crystal & space group & system & method & remark & result \\
\hline
SnH$_3$Br & Cmc2$_1$ & - & r²SCAN+D3(BJ) & - & computed direct band gap 4.436 eV \\
monoclinic C12H8AgN5Te3 & C2 & - & rVV10 & doubtful: the cell isn't fully relaxed & computed band-gap energy 0.20 eV \\
MgScZn & P4/nmm & - & r2SCAN & - & mean density of states in a window of roughly ±0.2 eV centred on E$_F$ 0.713 states/eV per atom \\
YAuO$_3$ & R$\bar{3}$c & - & r2SCAN & - & reflectance (589 nm) 9.830 %; refractive index n (λ = 589 nm) 0.905; k at 589 nm 0.621; refractive index n (λ = 193 nm) 2.058; k at 193 nm 1.060 \\
Ga$_2$AsPO$_6$ & R3m & - & r2SCAN & - & ΔH$_f$ -1.72 eV atom⁻¹ \\
CuNiAl$_{12}$ & R$\bar{3}$ & -1.5% strain along the [11$\bar{2}$0] axis, no transverse cell relaxation & PBEsol & - & mean density of states in a window of roughly ±0.4 eV centred on E$_F$ 0.396 states/eV per atom; strain energy E$_s$ 1.959 meV atom⁻¹; uniaxial stress (+ tensile, − compressive) -2.735 GPa \\
ordered GaP$_{0.4}$As$_{0.2}$Sb$_{0.4}$ & I$\bar{4}$m2 & (001) biaxial strain, ε = -1% & PBEsol & doubtful: the gap is so narrow that the bands may be inverted & electron effective mass 0.04 m_0 \\
Hf$_2$ZrN & Cmmm & - & HSE12s & without LO-TO splitting & highest-frequency Γ mode without LO–TO splitting 637 cm-1 \\
NbRu$_3$ & I4/mmm & - & r²SCAN+rVV10 & - & mean density of states in a window of roughly ±0.2 eV centred on E$_F$ 1.000 states/eV per atom; ⟨v$_F$⟩ 4.652 10⁵ m/s \\
Co$_3$AlNi$_4$ & P2/m & - & PBEsol+DMFT & - & largest long-lived d-shell local moment in the paramagnetic state 0.869 Bohr magnetons; max. d-shell μ$_{inst}$ 1.602 Bohr magnetons; mass enhancement factor 2.208 \\
stannite CZSiS & I$\bar{4}$2m & +1.6% biaxial (110) strain at constant perpendicular cell length & HSE06 & - & lowest photon energy hν with α ≥ 10 μm⁻¹ 3.853 eV; reflectance (589 nm) 18.23 %; refractive index n (λ = 589 nm) 2.490; k at 589 nm 0.000; refractive index n (λ = 193 nm) 2.533; k at 193 nm 1.459 \\
ordered Ti$_{0.5}$Zr$_{0.5}$WC$_2$ & P2/m & - & AM05 & doubtful: it includes the strain energy of another functional's geometry & ΔH$_f$ -0.45 eV atom⁻¹ \\
CH$_8$N$_4$O$_4$S & P$\bar{1}$ & - & r²SCAN+D3(BJ) & - & cell parameter a 5.887 Å; b 7.370 Å; c-axis length 7.657 Å; theoretical density 1.861 g/cm3; average distance from each atom to its closest neighbor 1.172 Å \\
Zr$_2$Fe$_2$GeSb & I$\bar{4}$2d & moments aligned ferromagnetically & PBEsol & - & mean density of states in a window of roughly ±0.4 eV centred on E$_F$ 1.273 states/eV per atom; spin polarisation in the vicinity of the Fermi level -50.94 %; maximum site-projected spin moment 1.300 Bohr magnetons \\
SiH$_8$ & I$\bar{4}$m2 & external pressure of 1 GPa & r²SCAN+D3(BJ) & - & computed band-gap energy 7.38 eV \\
Ir$_3$NiSi$_2$ & I$\bar{4}$2d & - & vdW-DF-cx & doubtful: it includes the strain energy of another functional's geometry & ΔH$_f$ -0.39 eV atom⁻¹ \\
ordered RbAu$_3$Sn$_{0.5}$Ge$_{0.5}$ & R3m & - & PBEsol & - & average volume per atom 25.6 Å^3/atom \\
Ti$_2$RuRhCo$_2$Al$_2$ & P$\bar{4}$m2 & - & PET-OMat-S (machine-learned potential) & - & bulk modulus K 192 GPa \\
C$_4$Se$_6$ & P2$_1$/c & external pressure of 2 GPa & SevenNet-0+D3(BJ) (machine-learned potential) & doubtful: it relaxed to a cell whose proportions differ from the given one's by over 8% & average volume per atom 18.6 Å^3/atom \\
In$_3$AlGa$_2$P$_3$Sb$_3$ & P31m & - & r2SCAN & - & bulk modulus K 60 GPa \\
B2ClBr5 & Pm & - & r²SCAN+D3(BJ) & - & average volume per atom 29.9 Å^3/atom \\
SnTaPt2Se8 & P2/m & - & r²SCAN+rVV10 & - & mean density of states in a window of roughly ±0.4 eV centred on E$_F$ 0.245 states/eV per atom; G$_{VRH}$ 20.46 GPa; Young's modulus (Voigt–Reuss–Hill average) 51.87 GPa; Poisson's ratio (Voigt–Reuss–Hill average) 0.268 \\
Mn2CoAl3 & P4/mmm & +3% biaxial strain in the (001) plane, other dimensions held & PBEsol & - & strain energy E$_s$ 23.95 meV atom⁻¹; average in-plane stress (tensile positive) 9.860 GPa \\
Mo$_2$AlC MAX phase & P6$_3$/mmc & - & PBEsol & - & theoretical density 7.350 g/cm3; average distance from each atom to its closest neighbor 2.269 Å; cell parameter a 2.996 Å; c-axis length 13.42 Å; average Mo-site bond length (3 nearest neighbors) 2.103 Å \\